DFT results

Calculations on infinite-layer SrCuO2 with MACE-MPA-0 (machine-learned potential) yield a volume of 13.6 Å³/atom.